First-principles data

formula	symmetry	case	method	remark	result
Ti2Fe3Si	P-3m1, no. 164	-	PBEsol+DMFT	-	largest long-lived d-shell local moment in the paramagnetic state 0.047 μB; largest instantaneous d-shell moment m_inst 1.628 μB
Ni3PdGe2	P4mm, no. 99	-	mBEEF	-	electronic density of states near the Fermi level (within about 0.2 eV) 0.196 states/eV per atom
SnTiCa2O6	Fm-3m, no. 225	-	HISS	-	atomic volume 12.0 Å³/atom
Mg2AgAlSe4	I-42m	+2.4% biaxial strain in the (001) plane	PBEsol	-	strain energy 3.961 meV atom⁻¹; average in-plane stress (σ_xx + σ_yy)/2 (tensile > 0) 1.030 GPa
ordered Mg0.2Zn0.8Se0.8Te0.2	Cm, no. 8	-	r2SCANh+SOC	-	atomic volume 24.5 Å³/atom
TiAg2BeSe4	I-4, no. 82	-	r2SCAN	without LO-TO splitting	highest-frequency Γ mode without LO–TO splitting 438 cm^-1
Rb2Te5	C2/m, no. 12	-	r2SCAN	-	atomic volume 40.3 Å³/atom
LiGeP	P3m1	-	RPA@r2SCAN	-	formation energy from the elements -0.32 eV per atom
Rb4SSe	P4/mmm	+1% biaxial strain in the (001) plane	vdW-DF-cx	without LO-TO splitting	highest-frequency Γ mode without LO–TO splitting 165 cm^-1
Ra4AsP3H4	R3m, no. 160	-	PBEsol	-	harmonic average of the effective mass of holes over crystal directions 0.286 m₀; G_VRH 16.39 GPa; Young's modulus (Voigt–Reuss–Hill average) 41.93 GPa; C11 60.57 GPa; C12 22.79 GPa; C13 21.84 GPa
AlCuNiTi	F-43m, no. 216	+0.5% biaxial strain in the (001) plane	r2SCAN	-	electronic density of states near the Fermi level (within about 0.2 eV) 0.483 states/eV per atom; mean magnitude of the group velocity on the Fermi surface 3.281 10⁵ m/s; strain energy 0.364 meV atom⁻¹; average in-plane stress (σ_xx + σ_yy)/2 (tensile > 0) 0.881 GPa
AlB2-type zirconium diboride	-	-	HISS+SOC	-	electronic density of states near the Fermi level (within about 0.4 eV) 0.090 states/eV per atom